Computed values

gas-phase reaction SnH3(CF3) → SnH2(CF3) + H; a collision-limit estimate on r²SCAN-D4//PBE0-D3(BJ) (remark: not checked against measurements); upper-bound log10 k(p→∞) at 200 °C, with k in s⁻¹ -16.6; upper-bound log10 k(p→∞) at 300 °C, with k in s⁻¹ -10.7; upper-bound log10 k(p→∞) at 400 °C, with k in s⁻¹ -6.5
the gas-phase reaction SnCl(OiPr)3 → SnCl(OiPr)2 + OiPr; a collision-limit estimate on ωB97M-V//PBE0-D3(BJ) (remark: not checked against measurements); upper-bound log10 k(p→∞) at 200 °C, with k in s⁻¹ -14.3; upper-bound log10 k(p→∞) at 300 °C, with k in s⁻¹ -8.1; upper-bound log10 k(p→∞) at 400 °C, with k in s⁻¹ -3.8
gas-phase reaction InMe2(OtBu) → InMe2 + OtBu; a collision-limit estimate on CCSD(T)//PBE0-D3(BJ) (remark: not checked against measurements); upper-bound log10 k(p→∞) at 200 °C, with k in s⁻¹ -19.0; upper-bound log10 k(p→∞) at 300 °C, with k in s⁻¹ -12.3; upper-bound log10 k(p→∞) at 400 °C, with k in s⁻¹ -7.5
the gas-phase reaction [LaH3]2 → 2 LaH3; a collision-limit estimate on CCSD(T)//PBE0-D3(BJ) (remark: not checked against measurements); upper-bound log10 k(p→∞) at 200 °C, with k in s⁻¹ -13.9; upper-bound log10 k(p→∞) at 300 °C, with k in s⁻¹ -8.2; upper-bound log10 k(p→∞) at 400 °C, with k in s⁻¹ -4.2
gas-phase reaction [MoBr4]2 → 2 MoBr4; a collision-limit estimate on r²SCAN-D4//PBE0-D3(BJ) (remark: not checked against measurements; a ground state's spin is unsure; at the collision or kT/h limit); upper-bound log10 k(p→∞) at 200 °C, with k in s⁻¹ 13.0
gas-phase reaction GaMe2(NCO) → GaMe2 + NCO; a collision-limit estimate on PBE0-D3(BJ) (remark: not checked against measurements); upper-bound log10 k(p→∞) at 200 °C, with k in s⁻¹ -31.3; upper-bound log10 k(p→∞) at 300 °C, with k in s⁻¹ -22.6; upper-bound log10 k(p→∞) at 400 °C, with k in s⁻¹ -16.5
gas-phase reaction SnMeCl3 → SnMeCl2 + Cl; a collision-limit estimate on CCSD(T)//PBE0-D3(BJ) (remark: not checked against measurements); upper-bound log10 k(p→∞) at 200 °C, with k in s⁻¹ -23.0; upper-bound log10 k(p→∞) at 300 °C, with k in s⁻¹ -15.9; upper-bound log10 k(p→∞) at 400 °C, with k in s⁻¹ -11.0
gas-phase reaction ZrCp2(OiPr)2 → ZrCp2(OiPr) + OiPr; a collision-limit estimate on ωB97M(2)//PBE0-D3(BJ) (remark: not checked against measurements); upper-bound log10 k(p→∞) at 200 °C, with k in s⁻¹ -24.3; upper-bound log10 k(p→∞) at 300 °C, with k in s⁻¹ -16.4; upper-bound log10 k(p→∞) at 400 °C, with k in s⁻¹ -10.8
gas-phase reaction B(CF3)3 → B(CF3)2 + CF3; a collision-limit estimate on ωB97M(2)//PBE0-D3(BJ) (remark: not checked against measurements); upper-bound log10 k(p→∞) at 200 °C, with k in s⁻¹ -26.8; upper-bound log10 k(p→∞) at 300 °C, with k in s⁻¹ -18.6; upper-bound log10 k(p→∞) at 400 °C, with k in s⁻¹ -12.9
gas-phase reaction CoCl → Co + Cl; a collision-limit estimate on CCSD(T)//PBE0-D3(BJ) (remark: not checked against measurements; a large T1 diagnostic); upper-bound log10 k(p→∞) at 200 °C, with k in s⁻¹ -19.8; upper-bound log10 k(p→∞) at 300 °C, with k in s⁻¹ -13.7; upper-bound log10 k(p→∞) at 400 °C, with k in s⁻¹ -9.4
gas-phase reaction Si(SiH3)Cl3 → Si(SiH3)Cl2 + Cl; a collision-limit estimate on CCSD(T)//PBE0-D3(BJ) (remark: not checked against measurements); upper-bound log10 k(p→∞) at 200 °C, with k in s⁻¹ -31.3; upper-bound log10 k(p→∞) at 300 °C, with k in s⁻¹ -22.8; upper-bound log10 k(p→∞) at 400 °C, with k in s⁻¹ -16.8
the gas-phase reaction InMe2(OH) → InMe(OH) + Me; a collision-limit estimate on PBE0-D3(BJ) (remark: not checked against measurements); upper-bound log10 k(p→∞) at 200 °C, with k in s⁻¹ -9.4; upper-bound log10 k(p→∞) at 300 °C, with k in s⁻¹ -4.6; upper-bound log10 k(p→∞) at 400 °C, with k in s⁻¹ -1.2